Computed values

SrMgPt intermetallic (space group Pnma), r2SCAN-optimized geometry with lattice parameters b < a < c
functional: r²SCAN
ρ₀λ product along a (constant mean free path approximation): 25.4 ×10⁻¹⁶ Ω m²
ρ₀λ product along b (constant mean free path approximation): 19.1 ×10⁻¹⁶ Ω m²
(ρ₀λ)_c, constant mean free path: 25.8 ×10⁻¹⁶ Ω m²
resistivity scaling figure of merit ρλ (constant-λ approximation, from orientation-averaged σ): 23.0 ×10⁻¹⁶ Ω m²

rupture of the silicon–carbon bond of the low-k organosilicate model compound SiF3-CH3 by the HF2⁻ anion in an aqueous medium, extra explicit waters: 6, etchant: 1 M, mechanism: associative
functional: PBE0-D3(BJ)/SMD//B3LYP-D4
remark: this method missed its lab check
overall free-energy barrier ΔG‡ (25 °C, largest climb from the reactants or any earlier minimum): 115.0 kJ mol⁻¹
decadic logarithm of the Eyring–Polanyi rate per bond in s⁻¹ at 25 °C with etchant at 1 mol dm⁻³: -7.4

amorphous HfO2 with 6.7×10¹⁴ OH/cm², reaction O-H* + HfCp2Cl2 → O-Hf(C5H5)2Cl* + HCl (HfCp2Cl2 = dichlorobis(cyclopentadienyl)hafnium) at a full inhibitor layer of butanethiol (bound by BuSH + OH* → C4H9S* + H2O; 3.3 per nm²), less one molecule per cell,, at a gas pressure of 10 Pa, in a 1.19 nm² simulation cell
functional: transition-state theory on optB88-vdW//r2SCAN+rVV10
remark: not checked against measurements; from a constrained structure, not a true saddle; one patch of a glass that a learned potential made; with estimated vibrations
common logarithm of the forward reaction rate coefficient (per second, from the adsorbed state) at 250 °C: 12.8
decadic logarithm of the reaction probability per incident molecule at 250 °C: 0.0

wurtzite AlN doped with 8.33% B on the cation sites, (0001) film, equibiaxial strain +2%, one SQS realization (Al44B4N48), lowest unconstrained path found for polarization switching in 48 f.u.
functional: HSE06 on r2SCAN+rVV10 geometries
remark: not checked against measurements
barrier height for polarization switching: 75.4 meV per formula unit

CH3 adsorbed on Si-terminated IrSi(011) (axes b < a < c)
functional: RPBE//rev-vdW-DF2
remark: the same calculation in rev-vdW-DF2 missed its lab check on binding energies
harmonic ΔG_ads at 200 °C, 10 Pa: -1.07 eV
harmonic ΔG_ads at 300 °C, 10 Pa: -0.84 eV
harmonic ΔG_ads at 400 °C, 10 Pa: -0.60 eV

AlN(0001) with θ(NH2) = 0.75 and θ(NH3) = 0.25 per top-layer Al atom, reaction N-H* + Hf(MeCp)2Me(OMe) → N-Hf(MeCp)2(OMe)* + CH4 (Hf(MeCp)2Me(OMe) = methoxo(methyl)bis(methylcyclopentadienyl)hafnium), at a gas pressure of 10 Pa, in a 1.00 nm² simulation cell
functional: transition-state theory on r2SCAN+rVV10
remark: this method missed its lab check on sticking probabilities; an approximate top, which may be no true saddle; the polar slab has an unscreened field; the saddle may be that of another motion
common logarithm of the net per-site reaction rate in s⁻¹ at 150 °C, competition from other reactions ignored: -18.6
common logarithm of the net per-site reaction rate in s⁻¹ at 250 °C, competition from other reactions ignored: -15.6
common logarithm of the net per-site reaction rate in s⁻¹ at 350 °C, competition from other reactions ignored: -13.5
common logarithm of the net per-site reaction rate in s⁻¹ at 450 °C, competition from other reactions ignored: -12.0

amorphous In-Ga-Zn oxide (In:Ga:Zn = 2:1:1), In atom (bonded to 6 O; 2.68 Å from the defect) at interstitial H (charge -1; as a hydroxyl; nearest metals Ga at 2.3 Å, Zn at 2.5 Å, In at 2.7 Å, In at 2.8 Å and Zn at 2.8 Å)
functional: LAK on r2SCAN geometries
remark: such values missed their lab check, which had only other elements; a learned potential made the glass; it may ionize in a larger cell; metals trap two of the electrons, and in HSE06 such forms are almost never as stable as charge +1; includes a lasting rearrangement of the glass
quadrupole coupling constant C_Q of ¹¹⁵In: 139 MHz

pristine Cu(111), P atom (in Cl2OP; bonded to O and 2 Cl, and to Cu of the surface) of reacted POCl3 (split into Cl2OP (on Cu) and Cl (on Cu)), adsorption density 1.14 nm⁻²
functional: r2SCAN ΔSCF on r2SCAN+rVV10 geometries
remark: not checked against measurements; other products may be lower
shift in phosphorus 2p3/2 binding energy, after addition of the substrate's work function before adsorption, from that of phosphorus bonded to O and 3 Cl in POCl3 vapour: -4.31 eV
initial-state part of the P 2p3/2 shift (relative to P bonded to O and 3 Cl in gaseous POCl3, after adding the adsorbate-free surface's work function): -1.29 eV
final-state (screening) part of the P 2p3/2 shift (relative to P bonded to O and 3 Cl in gaseous POCl3, after adding the adsorbate-free surface's work function): -3.02 eV

amorphous InGaZnO4, O atom (bonded to 2 In and 1 Ga; 3.06 Å from the defect) at an O vacancy holding two H (charge +2; as one H on metal and a hydroxyl; the missing O was bonded to 2 In, 1 Ga and 1 Zn; nearest metals In at 2.0 Å, Zn at 2.1 Å, Ga at 2.3 Å, In at 2.8 Å and Zn at 3.2 Å)
functional: r²SCAN
remark: such values missed their lab check; a learned potential made the glass
¹⁷O QCC (C_Q): 4.14 MHz
asymmetry parameter η of the electric field gradient tensor: 0.44

fluorinated wurtzite ZnO(0001), with 5.6 bridging F per nm², etch step *ZnF + HF(g) → *ZnF-F + H (on 1 O) (HF splitting its H-F bond), at a site with one O that starts bonded to Zn at 1.93, Zn at 1.93, Zn at 1.93 and Zn at 1.98 Å, 1.08 nm² cell
functional: r2SCAN+rVV10
remark: the polar slab has an unscreened field
new Zn-F bond length in the product: 2.12 Å

Nb (space group Im-3m), jump of one host Nb atom into a neighboring Nb vacancy, 2.86 Å jump with fractional vector 0.5, 0.5, 0.5
functional: LAK + a wind-force scattering model
remark: the same calculation in r2SCAN missed its lab check; its sign is often wrong in transition metals
electron-wind coefficient K = Z*_wind ρ for current along the jump (negative for a push along the electron flow): 139 uOhm cm

partially Cl-substituted Si(100)-(2×1):H (one H per dimer atom, 3.4 H nm⁻² exchanged for Cl), reaction H(surface) + 1/2 Cl2(g) → Cl(surface) + 1/2 H2(g), lateral cell area of 1.18 nm²
functional: HSE06//r2SCAN+rVV10
remark: r2SCAN+rVV10 missed its lab check on metals
avg. reaction energy, zero to current coverage: -1.62 eV

second intermediate in the aqueous cleavage of the Sn-O bond of Sn(OH)3-OSi(OH)3 (a cluster model of a silicate of Sn) by HCl, 3 further explicit waters, etchant at 1 mol/L, its parts already together, a path on which the metal first binds the new group; at this point: with the bond whole and a new group other than water on the metal
functional: B3LYP-D4/C-PCM
Sn–O distance to the leaving group: 2.287 Å
Sn–Cl bond distance (new bond): 2.420 Å
entering group–reaction centre–leaving group bond angle: 173 deg

wurtzite Al0.67Sc0.33N with Gd on 4.17% of the cation sites, stress-free, one quasi-random Al30Sc16Gd2N48 cell
functional: r2SCAN+rVV10
average Bader charge of Al: 2.49 e
average Bader charge of Sc: 1.88 e
average Bader charge of Gd: 1.86 e
average Bader charge of N: -2.26 e

the gas-phase dissociation PH2(SMe)⁻ → PH(SMe) + H⁻
functional: ωB97M-V//ωB97X-D3(BJ)
remark: not checked against measurements; the ion is at best metastable
fragmentation energy at 0 K: 2.17 eV

Ti_Hf in free-standing monolayer 1T-HfSe2
functional: HSE
q at EF = E_VBM + Eg/2: 0.00 e
stable charge state, max.: 0.00 e
minimum stable defect charge q_min: -1 e

zinc-blende GeSi, Ge-site Zn (Zn_{Ge})
functional: r²SCAN
nearest-neighbor Zn-Si distance (charge state -1): 2.31 Å
magnitude of the Zn displacement from its lattice site for defect charge -1: 0.01 Å

α-quartz SiO2, H–N complex (H_{i}–N_{O}), charge 0, C1 symmetry, atom: the defect's N, with 1 H and 2 Si as neighbours
functional: r²SCAN
largest principal self-force constant with all other atoms frozen: 55.7 eV/Å²
self-force constant along the middle principal axis with the rest of the lattice frozen: 53.2 eV/Å²
on-site force constant along the softest direction (all other atoms fixed): 6.81 eV/Å²

gas-phase bond fission of GeH2Cl yielding GeHCl + H
functional: PBE0-D3(BJ)//ωB97X-D3(BJ)
remark: not checked against measurements
energy required to break the bond at T = 0 K: 1.91 eV

the reaction CH2CH* → CH2C* + H* on Si-terminated NbSi2(10-12)
functional: rev-vdW-DF2
remark: not checked against measurements
reaction energy for separately adsorbed reactants and products: -0.12 eV

gas-phase reaction AlH2(nPr) → AlH2 + nPr
functional: CCSD(T)//PBE0-D3(BJ)
remark: not checked against measurements
bond dissociation enthalpy at 298 K: 322.5 kJ mol⁻¹

bare buckled-dimer Ge(100), p(2×2) cell, following fluorine adsorption to 3.1 × 10¹⁴ cm⁻², removal of one surface atom as GeF2(g), lateral cell area of 1.28 nm²
functional: rev-vdW-DF2//r2SCAN+rVV10
remark: not checked against measurements; an upper bound
lowest-energy removal cost among the sites examined, any ligands taken off the surface: 2.19 eV

gas-phase oxidative addition IrCp(CO) + CH4 → IrH(CH3)Cp(CO)
functional: r2SCAN-D4 on a saddle from the learned potential OrbMol-v2
remark: not checked against measurements; DFT didn't confirm this saddle; strong spin-orbit coupling is left out
relative electronic energy of the singlet TS for step 2 of 2 (separated reactants taken as zero): -56.4 kJ mol⁻¹

bare NiAl(110) surface, O atom (in C3NiO3; bonded to C; O-C 1.14 Å) of reacted Ni(CO)4 (split into C3NiO3 (on Al and Ni) and CO (on Ni)), adsorption density 1.08 nm⁻²
functional: PBEsol ΔSCF on r2SCAN+rVV10 geometries
remark: not checked against measurements; other products may be lower; a charge-transfer final state, so the main line may lie higher
O 1s core-level shift (CLS) from O bound to C in gas-phase Ni(CO)4 after conversion to the vacuum scale by adding the adsorbate-free surface's work function: -2.61 eV